Calculated properties

Formula; Symmetry; Case; Functional; Energy of cleavage [J/m²]
CaITeTl; R3m, no. 160; isolated sheet, 3L; LDA; 0.60
CdSe₃Zn₂; P2₁/m, no. 11; isolated sheet, 2L; r²SCAN+D3(BJ); 0.39
Ga₃S₂Se; Cm, no. 8; isolated sheet, 2L; rVV10; 0.34
ordered ZrSe₁.₅Te₀.₅; C2/m, no. 12; isolated sheet, number of layers: 1; r²SCAN+D3(BJ); 0.34